DFT results

the trigonal Pt8GeB3(10-10) surface in P-3m1, #164 was studied in r2SCAN meta-GGA, where its work function equals 5.31 eV.
Within r2SCAN meta-GGA, the hexagonal Hf-Pd compound Hf5Pd3(11-22) surface in P6_3/mcm, #193 is found to have a work function of 3.89 eV.
Within r2SCAN meta-GGA, the tetragonal Li-Ta-Os compound LiTa3Os4(116) surface in I4/mmm, #139 is found to have a work function of 4.31 eV.
A (001) slab of tetragonal sodium tungsten silicide (Na4W11Si18) in I4/mmm, #139 was studied in r²SCAN+rVV10, where its work function equals 3.31 eV.
Within r2SCAN meta-GGA, the (012) surface of La2PtGe in P21/m is found to have a work function of 3.15 eV.
the trigonal Ta2Sb3S4(0001) surface in P-3m1, #164 was studied in r²SCAN+D4, where its work function equals 6.03 eV.
Within r2SCAN meta-GGA, the cubic W-Al compound W3Al(310) surface in Pm-3n, #223 is found to have a work function of 4.53 eV.
Within r2SCAN meta-GGA, the C15 CuBe2(211) surface is found to have a work function of 4.82 eV.